First-principles data

| compound | symmetry | system | theory | remark | calculated band gap [eV] |
|---|---|---|---|---|---|
| LaMn2SiN | Cmcm, orthorhombic | - | hybrid DFT (HSE06) | doubtful: the k-points may have missed a band edge, or a crossing of bands | 0.17 |
| RhCoNi2Pt2 | Cm | - | DFT (r2SCAN) | - | 0.00 |
| BaAg2PbSSe3 | Cm | on the lattice of BaAg2GeSSe3 | r²SCAN-L | - | 0.00 |
| Nb3BC3 | Imm2, orthorhombic | - | hybrid DFT (HSE06) | - | 0.00 |
| C28H15N5 | P-1, triclinic | - | optB86b-vdW | - | 0.00 |
| MgIn2O4 | Cmce, orthorhombic | in the MgLa2O4 lattice | HSEsol | - | 1.48 |
| LiNGeO | R-3, rhombohedral | - | hybrid DFT (HSE06) | - | 2.53 |
| Cd2Sn2AsSb3 | C2, monoclinic | biaxially strained by -1.5% in the (100) plane | SG4 | - | 0.00 |